Calculated properties

compound  space group  method  remark  result
orthorhombic ZrRuSi  Pnma  r2SCAN  -  intraband plasma frequency 2.27 eV; square root of the mean-square Fermi velocity 3.26 ×10⁵ m/s; ρ0λ product 32.3 ×10⁻¹⁶ Ω m²; plasma frequency along the direction where it is lowest 1.96 eV; maximum plasma frequency 2.59 eV; product of bulk resistivity and mean free path (ρ0λ) along the optimal axis 24.2 ×10⁻¹⁶ Ω m²
trigonal Cs₂HoTmO₄  P3̄m1  r2SCAN  -  formation energy -2.94 eV/atom
hexagonal Pd₃Al₂  P6₃/mmc  r2SCAN  -  optical dielectric constant (real part, 633 nm) -6.8; dielectric loss factor ε″ at 633 nm wavelength 22
cubic K₄Al₃Si₃O₁₂  P4̄3n  r2SCAN  -  average QTAIM atomic volume of K 25.4 Å³; average QTAIM atomic volume of Al 3.5 Å³; average QTAIM atomic volume of Si 2.8 Å³; average QTAIM atomic volume of O 19.8 Å³
rhombohedral Bi₂GeSe₄  R3m  r2SCAN+rVV10  -  G 21.8 GPa; E-modulus 54.1 GPa; Poisson ratio (ν) 0.24; mass density 7.01 g/cm³; bulk modulus B 31.7 GPa; universal elastic anisotropy (AU) 1.6
monoclinic Rb₃DyHo₂O₆  C2/m  r2SCAN shifted to the HSE06 gap  4f levels left out  direct optical absorption onset E_onset at 1 μm⁻¹ 5.27 eV; theoretical energy difference ΔE (absorption onset minus band gap) 0.17 eV; direct optical absorption onset E_onset at 10 μm⁻¹ 5.57 eV; direct optical absorption coefficient α at λ = 589 nm 0.00 per μm; ideal PCE at 0.5 μm absorber thickness (direct transitions only) 0.0 %
tetragonal ScMg₄Ag₅  P4/mmm  r2SCAN  -  spectral position of the reflectivity minimum 560 nm; R at the reflectance dip 62 %
orthorhombic AgB₃O₅  Pna2₁  r2SCAN shifted to the HSE06 gap  -  direct optical absorption onset E_onset at 1 μm⁻¹ 5.35 eV; theoretical energy difference ΔE (absorption onset minus band gap) 0.84 eV; direct optical absorption onset E_onset at 10 μm⁻¹ 6.71 eV; direct optical absorption coefficient α at λ = 589 nm 0.00 per μm; ideal PCE at 0.5 μm absorber thickness (direct transitions only) 0.0 %
tetragonal Sc₂WNi₉  P4/mmm  r2SCAN  -  interband contribution to ε2 at 3 eV 23; interband contribution to ε2 at 5 eV 7.9
monoclinic CaGeSe₂  P2₁/m  HSE06  -  theoretical Eg 1.26 eV
triclinic Zr₃MoMn₈  P1  r2SCAN  -  magnetic moment 0.41 μ_B/atom
orthorhombic TmSI  Pmmn  r2SCAN+rVV10  -  electron effective mass 0.81 m_e
orthorhombic AuSnSb₂  Cmmm  r2SCAN+rVV10  -  mean net atomic charge of Au from Bader analysis -0.65 e; mean net atomic charge of Sn from Bader analysis 0.42 e; mean net atomic charge of Sb from Bader analysis 0.11 e
K2UI2Br4  C2/m  r2SCAN+U  -  electron effective mass 18.00 m_e
trigonal NiRh₄Pt₇  P3̄m1  r2SCAN  -  DOS(EF) (with SOC) 1.41 per eV per atom; SOC-corrected cohesive energy 5.15 eV/atom
Rb3Dy3NpS8  R-3m  r2SCAN+rVV10  -  electric field gradient (EFG) Vzz at rubidium nuclei -6.21 ×10²¹ V/m²; asymmetry parameter η of the Rb EFG tensor 0.47; magnitude of the Rb quadrupole coupling constant 20.0 MHz; Rb NQR frequency ν_NQR (highest line) 10.4 MHz